Computed values

Formula & Symmetry & Method & Shear modulus of elasticity [GPa] & Young's modulus of elasticity [GPa] \\
\hline
SnGe2O6 & C2 & r2SCAN & 16 & 42 \\